* ErSc3O6 (space group Ibca): DFT (PBEsol) (remark: 4f moments left out) magnetic moment per atom 0.00 μ_B/atom
* LiIrSn (space group #63): r2SCAN meta-GGA magnetic moment per atom 0.00 μ_B/atom
* Li$_{12}$Zn$_3$Al$_3$Sn$_2$ (space group #160): DFT (PBEsol) magnetic moment per atom 0.00 μ_B/atom
* YSbSiO$_6$ (space group #149): r2SCAN meta-GGA magnetic moment per atom 0.00 μ_B/atom
* Y$_3$Ge$_5$ (space group #190): r2SCAN meta-GGA magnetic moment per atom 0.00 μ_B/atom
* BaSrTi$_2$O$_6$ (space group #194): r2SCAN meta-GGA magnetic moment per atom 0.00 μ_B/atom
* CaMn$_2$P$_2$ (space group #164): r²SCAN+rVV10 magnetic moment per atom 0.00 μ_B/atom
* SrZn$_2$Al$_2$ (space group #139): r²SCAN+rVV10 magnetic moment per atom 0.00 μ_B/atom
* KLi2As (space group Pmmn): r²SCAN+rVV10 magnetic moment per atom 0.00 μ_B/atom
* K2Be2TeS4 (space group Cccm): r²SCAN+rVV10 magnetic moment per atom 0.00 μ_B/atom
* ordered Hf$_{0.5}$Ti$_{0.5}$O$_2$ (space group #13): r²SCAN+rVV10 magnetic moment per atom 0.00 μ_B/atom
* Ba3Ge5 (space group Cmcm): r2SCAN meta-GGA magnetic moment per atom 0.00 μ_B/atom
* Sr$_3$Rh(CN)$_3$ (space group #176): r2SCAN meta-GGA magnetic moment per atom 0.00 μ_B/atom
* PbGeS$_2$ (space group #166): r2SCAN meta-GGA magnetic moment per atom 0.00 μ_B/atom
* Tl$_2$MoO$_4$ (space group #12): r²SCAN+rVV10 magnetic moment per atom 0.00 μ_B/atom
* CuTlSi$_2$P$_4$ (space group #82): HSE06 hybrid DFT magnetic moment per atom 0.00 μ_B/atom
* Li$_2$GeWO$_6$ (space group #146): r2SCAN meta-GGA magnetic moment per atom 0.00 μ_B/atom
* Dy$_3$InN (space group #221): r2SCAN meta-GGA (remark: 4f moments left out) magnetic moment per atom 0.00 μ_B/atom
* YGeSb (space group #63): r²SCAN+rVV10 magnetic moment per atom 0.00 μ_B/atom
* BeV2O6 (space group C2): r²SCAN+rVV10 magnetic moment per atom 0.00 μ_B/atom
* Pb$_2$MgWO$_6$ (space group #225): r2SCAN meta-GGA magnetic moment per atom 0.00 μ_B/atom
* K$_2$PbF$_6$ (space group #159): r2SCAN meta-GGA magnetic moment per atom 0.00 μ_B/atom
* CaLa2Si2Te2 (space group P-3m1): r2SCAN meta-GGA magnetic moment per atom 0.00 μ_B/atom
* Li8Y (space group I4/mmm): r2SCAN meta-GGA (remark: the magnetic order is undecided) magnetic moment per atom 0.00 μ_B/atom